Simulation summary

We ran finite-field PBEsol on those unreacted O-H bonds that were held in place (2 per cell) around the step O-H* + SiMe3(OEt) → O-SiMe2(OEt)* + CH4 on OH-terminated amorphous SiO$_2$ (4.1 OH nm⁻²) (1.5 nm² surface cell) (remark: not checked against measurements; one small patch, and a learned potential made the glass; each bond is taken as a local mode) and found that its sum of the infrared intensities of their stretching vibrations before the step, for light polarized along the surface normal is 22 km/mol.